DFT (r2SCAN) gives the 121Sb Mössbauer spectrum of monoclinic Ag₂Sb [No. 12] a Sb isomer shift relative to InSb of -2.64 mm/s, an eQV_zz(Sb) of -3.64 mm/s, an electric field gradient (EFG) Vzz at antimony nuclei of 8.29 ×10²¹ V/m² and a Sb quadrupolar asymmetry parameter ηQ of 0.50. DFT (r2SCAN) predicts that the 121Sb Mössbauer spectrum of tetragonal Pd₄Ag₃Sb [No. 139] has a Sb isomer shift relative to InSb of 1.28 mm/s, an eQV_zz(Sb) of -2.13 mm/s, an electric field gradient (EFG) Vzz at antimony nuclei of 4.87 ×10²¹ V/m² and a Sb quadrupolar asymmetry parameter ηQ of 0.00. DFT (r2SCAN) gives the 121Sb Mössbauer spectrum of cubic Ta₆PtSb [No. 200] a Sb isomer shift relative to InSb of 3.54 mm/s and an eQV_zz(Sb) of 0.00 mm/s. r2SCAN+rVV10 gives the 121Sb Mössbauer spectrum of Cs2LiSbCl6 [Fm-3m] a Sb isomer shift relative to InSb of -10.85 mm/s and an eQV_zz(Sb) of 0.00 mm/s. DFT (r2SCAN) gives the 121Sb Mössbauer spectrum of Sc6SbSe5 [C2/m] a Sb isomer shift relative to InSb of 1.69 mm/s. r2SCAN+rVV10 predicts that the 121Sb Mössbauer spectrum of monoclinic NaBaSbSe₃ [No. 14] has a Sb isomer shift relative to InSb of -3.14 mm/s, an eQV_zz(Sb) of 9.76 mm/s, an electric field gradient (EFG) Vzz at antimony nuclei of -22.3 ×10²¹ V/m² and a Sb quadrupolar asymmetry parameter ηQ of 0.21. DFT (r2SCAN) predicts that the 121Sb Mössbauer spectrum of tetragonal Pd₂TiSb [No. 123] has a Sb isomer shift relative to InSb of 1.48 mm/s, an eQV_zz(Sb) of -8.52 mm/s, an electric field gradient (EFG) Vzz at antimony nuclei of 19.4 ×10²¹ V/m² and a Sb quadrupolar asymmetry parameter ηQ of 0.00. r2SCAN+rVV10 predicts that the 121Sb Mössbauer spectrum of hexagonal Cs₂KSb [No. 194] has a Sb isomer shift relative to InSb of 0.85 mm/s, an eQV_zz(Sb) of -0.28 mm/s, an electric field gradient (EFG) Vzz at antimony nuclei of 0.65 ×10²¹ V/m² and a Sb quadrupolar asymmetry parameter ηQ of 0.00. r2SCAN+rVV10 gives the 121Sb Mössbauer spectrum of monoclinic Cs₂Sn₃Sb₂S₁₀ [No. 14] a Sb isomer shift relative to InSb of -4.31 mm/s, an eQV_zz(Sb) of 11.80 mm/s, an electric field gradient (EFG) Vzz at antimony nuclei of -26.9 ×10²¹ V/m² and a Sb quadrupolar asymmetry parameter ηQ of 0.35. DFT (r2SCAN) gives the 121Sb Mössbauer spectrum of monoclinic SnSbF₅ [No. 9] a Sb isomer shift relative to InSb of -6.92 mm/s, an eQV_zz(Sb) of 16.89 mm/s, an electric field gradient (EFG) Vzz at antimony nuclei of -38.5 ×10²¹ V/m² and a Sb quadrupolar asymmetry parameter ηQ of 0.26. DFT (r2SCAN) gives the 121Sb Mössbauer spectrum of trigonal Fr₂Al₂Sb₂O₇ [No. 164] a Sb isomer shift relative to InSb of -1.18 mm/s, an eQV_zz(Sb) of 14.14 mm/s, an electric field gradient (EFG) Vzz at antimony nuclei of -32.2 ×10²¹ V/m² and a Sb quadrupolar asymmetry parameter ηQ of 0.00. DFT (r2SCAN) predicts that the 121Sb Mössbauer spectrum of orthorhombic Pd₄Cu₃Sb [No. 51] has a Sb isomer shift relative to InSb of 2.13 mm/s, an eQV_zz(Sb) of 3.67 mm/s, an electric field gradient (EFG) Vzz at antimony nuclei of -8.37 ×10²¹ V/m² and a Sb quadrupolar asymmetry parameter ηQ of 0.70.